At the HSE06 on r2SCAN geometries level, a Ga atom (bonded to 4 O; 3.67 Å from the defect) at interstitial H (charge -1; as H on metal; nearest metals Ga at 1.6 Å, Zn at 1.9 Å, Ga at 3.0 Å, Ga at 3.3 Å and Ga at 3.6 Å) in amorphous gallium zinc oxide with an atomic Ga:Zn ratio of 2:1 (remark: such values missed their lab check; a learned potential made the glass; usually not the lowest form at this charge; includes a lasting rearrangement of the glass; the sign means little, as η is near 1) shows a C_Q(⁷¹Ga) of 12.5 MHz.

According to r2SCAN, a Ga atom (bonded to 5 O; to 4 O without the defect; 3.71 Å from the defect) at an O vacancy holding two H (charge +2; as one H on metal and a hydroxyl; the missing O was bonded to 2 Ga and 1 Zn; nearest metals Ga at 1.8 Å, Ga at 1.9 Å, Zn at 2.6 Å, Ga at 2.9 Å and Ga at 3.7 Å) in amorphous In-Ga-Zn oxide (In:Ga:Zn = 1:4:1) (remark: such values missed their lab check; a learned potential made the glass) has a C_Q(⁷¹Ga) of 17.5 MHz and an asymmetry ηQ of the quadrupole coupling tensor of 0.51.

According to HSE06 on r2SCAN geometries, a Ga atom (neighbours O at 1.87, 1.88, 1.89 and 2.05 Å; H at 1.74 Å; nearest metal In at 3.02 Å; 1.74 Å from the defect) at an O vacancy holding two H (charge 0; as two H on metals; the missing O was bonded to 1 In and 2 Ga; nearest metals Ga at 2.0 Å, In at 2.0 Å, Ga at 2.4 Å, Ga at 3.0 Å and Ga at 3.2 Å) in amorphous In-Ga oxide (In:Ga = 1:5) (remark: such values missed their lab check; a learned potential made the glass) has a C_Q(⁷¹Ga) of 17.8 MHz and an asymmetry ηQ of the quadrupole coupling tensor of 0.41.